When KCs3I4 (space group Cmmm) (on the lattice of KTl3I4) is calculated with LDA, the theoretical band gap is 3.34 eV.

We ran HSE06 on cubic Ba$_2$LaCoO$_6$ (space group Fm$\bar{3}$m) (under biaxial strain of +2% in the (001) plane) (remark: doubtful) and found that its theoretical band gap is 1.33 eV.

When Ni2Cu3 (space group Immm) (+2% biaxial strain in the (100) plane) is calculated with HISS, the theoretical band gap is 0.00 eV.

We ran PBE0 on rhombohedral HfOI$_2$ (space group R3m) (pressure: 1.5 GPa) and found that its theoretical band gap is 2.48 eV.

We ran HSE06 on InO (space group Immm) and found that its theoretical band gap is 1.61 eV.

When hexagonal Ru$_3$GaGe$_2$ (space group P$\bar{6}$m2) is calculated with HSE06, the theoretical band gap is 0.00 eV.

When Na3TaF8 (space group C2/c) (+2% biaxial strain in the (100) plane) is calculated with evGW0@r2SCAN, the theoretical band gap is 10.02 eV.

We ran rMS-RPBEl on AlB2-type YB2 (space group P6/mmm) and found that its theoretical band gap is 0.00 eV. In the lab, YB2 (P6/mmm) shows a band gap of 0 eV (metallic, no gap).